Computed values

Within DFT-HSE06, a substitutional Cd impurity at the Pd site in cubic BaCa3Pd (space group Pm-3m, #221) (1 out of 8) (remark: doubtful) is found to have a substitution energy of 1.48 eV.
A substitutional Cl impurity at the S site in tetragonal BaLa2S4 (space group I-42d, #122) (1 out of 16) was studied in DFT-HSE06 (remark: doubtful: it includes the strain energy of another functional's geometry), where its substitution energy equals 0.82 eV.
Within r²SCAN+rVV10, a substitutional Cd impurity at the In site in orthorhombic InGa3P4 (space group Amm2, #38) (1 out of 4) is found to have a substitution energy of 1.21 eV.
Within DFT-PBEsol, S substituting for P (site 2 of 3) in In6N2P3Sb (space group Pm) (1 in 6) is found to have a substitution energy of -0.73 eV.
P substituting for N (next to 4 Ge) in HfGe5N8 (space group R-3m) (1 in 16) was studied in DFT-HSE06 (remark: doubtful: it includes the strain energy of another functional's geometry), where its substitution energy equals 2.18 eV.
A substitutional Ca impurity at the Y site in monoclinic yttrium pentaphosphide (space group P21/m, #11) (1 out of 6) was studied in DFT-r2SCAN, where its substitution energy equals 1.44 eV.
Within DFT-HSE06, Fe substituting for Si in Ag2SiS3 (space group Cmc21) (1 in 6) (remark: doubtful: it includes the strain energy of another functional's geometry) is found to have a substitution energy of 1.60 eV.
Within DFT-r2SCAN, a substitutional Pb impurity at the Ge site (4-fold site) in tetragonal BaIrGe3 (space group I4mm, #107) (1 out of 15) is found to have a substitution energy of 0.60 eV.
Re substituting for Ge in MgLa2GeO6 (space group R-3) (1 in 4) was studied in DFT-HSE06 (remark: doubtful: two programs disagree under PBEsol), where its substitution energy equals 1.39 eV.
In substituting for Ga (site 2 of 2) in Sc5Ga3N8 (space group P2/m) (1 in 6) was studied in DFT-r2SCAN, where its substitution energy equals 0.74 eV.
A substitutional In impurity at the Pb site (site 4 of 4) in triclinic Pb7STe6 (space group P-1, #2) (1 out of 14) was studied in DFT-HSE06, where its substitution energy equals 0.62 eV.
Within DFT-r2SCAN, a substitutional Ga impurity at the Cd site in tetragonal SnCdSe2 (space group P4/mmm, #123) (1 out of 8) is found to have a substitution energy of 0.38 eV.
A substitutional Mg impurity at the Na site (4-fold site) in cubic Na10SrSn12 (space group I-43m, #217) (1 out of 20) was studied in PET-OMat-S+D3(BJ) (machine-learned potential), where its substitution energy equals 0.38 eV.
Hf substituting for Nb in Ti2NbSn (space group P42/mmc) (1 in 8) was studied in DFT (LDA) (remark: doubtful: it includes the strain energy of another functional's geometry), where its substitution energy equals -0.03 eV.
A substitutional As impurity at the Se site (site 1 of 2) in rhombohedral ScInSe2 (space group R3m, #160) (1 out of 26) was studied in r²SCAN+SOC (remark: doubtful: it includes the strain energy of another functional's geometry), where its substitution energy equals 1.53 eV.
Within PET-OMat-S (machine-learned potential), a substitutional Ag impurity at the Co site in C15 NbCo2 (space group Fd-3m, #227) (1 out of 16) is found to have a substitution energy of 1.74 eV.